We ran PBEsol+SOC on CdPo (cadmium polonide) (space group F-43m) and found that its energy of formation is -0.11 eV per atom.